| Formula | System | Functional | Remark | Isotropic W-183 hyperfine coupling of the atom with the most spin (charge state -3) [MHz] |
|---|---|---|---|---|
| a W vacancy near the interface of amorphous HfO2 on monolayer WS2 | 3.1 Å into the monolayer WS2 from interface 2, at a site bonded to 6 S | HSE06+D3(BJ) | one site in one model; the carrier is trapped on other atoms nearby; this method missed its lab check | -11.3 |